First-principles data

Ga8Si48Te7 (R3m) by r2SCAN+D4 -> total magnetic moment per atom 0.0 Bohr magnetons per atom
Th7Zr3O20 (P-1) by r2SCAN meta-GGA -> total magnetic moment per atom 0.0 Bohr magnetons per atom
CaBe11Se12 (R-3c) by HSE06 hybrid DFT -> total magnetic moment per atom 0.0 Bohr magnetons per atom
Sb2SeBr4 (P1) by r2SCAN+rVV10 -> total magnetic moment per atom 0.0 Bohr magnetons per atom
Cu4Sn3Sb (P3m1) by r2SCAN+rVV10 -> total magnetic moment per atom 0.0 Bohr magnetons per atom
BaPd2Se3 (P41212) by r2SCAN meta-GGA -> total magnetic moment per atom 0.0 Bohr magnetons per atom
GeNb3S6 (P63/mcm) by r2SCAN+rVV10 -> total magnetic moment per atom 0.0 Bohr magnetons per atom
NaZn6TlGe8As16 (P1) by r2SCAN meta-GGA -> total magnetic moment per atom 0.0 Bohr magnetons per atom
LiCe2AlV4O16 (C2/m) by HSE06 hybrid DFT -> total magnetic moment per atom 0.0 Bohr magnetons per atom
Cd4PS2Cl (I-4) by r2SCAN+rVV10 -> total magnetic moment per atom 0.0 Bohr magnetons per atom
wolframite-type scandium orthotantalate (P2/c) by HSE06 hybrid DFT -> total magnetic moment per atom 0.0 Bohr magnetons per atom
Ba2SrLa2Cu2Ti3O15 (Pma2) by r2SCAN+U -> total magnetic moment per atom 0.0 Bohr magnetons per atom
Al4SbSiTe3 (C2/m) by r2SCAN+D4 -> total magnetic moment per atom 0.0 Bohr magnetons per atom
Cs2Zr9Ru12Al5Sb2 (P-4m2) by r2SCAN meta-GGA -> total magnetic moment per atom 0.0 Bohr magnetons per atom
CsNdIr4Si4 (P4/nmm) by r2SCAN meta-GGA (remark: 4f moments left out) -> total magnetic moment per atom 0.0 Bohr magnetons per atom
La2Te3O12 (P-3m1) by r2SCAN meta-GGA -> total magnetic moment per atom 0.0 Bohr magnetons per atom
Hf3TaGaC3 (R3m) by r2SCAN meta-GGA -> total magnetic moment per atom 0.0 Bohr magnetons per atom
LaAl2N3 (Cmc21) by DFT (PBEsol) -> total magnetic moment per atom 0.0 Bohr magnetons per atom
GdBiV5O14(PO4) (P1) by r2SCAN meta-GGA (remark: the magnetic order is undecided) -> total magnetic moment per atom 0.3 Bohr magnetons per atom
Cu7O8 (C2/m) by r2SCAN+U+rVV10 -> total magnetic moment per atom 0.0 Bohr magnetons per atom
Pt2BP7F24 (R3m) by HSE06+D3 -> total magnetic moment per atom 0.0 Bohr magnetons per atom
Ga5Al3F22 (P1) by r2SCAN+rVV10 -> total magnetic moment per atom 0.0 Bohr magnetons per atom
boron monoarsenide (P63mc) by HSE06 hybrid DFT -> total magnetic moment per atom 0.0 Bohr magnetons per atom
YBiSc2S6 (R3) by r2SCAN meta-GGA -> total magnetic moment per atom 0.0 Bohr magnetons per atom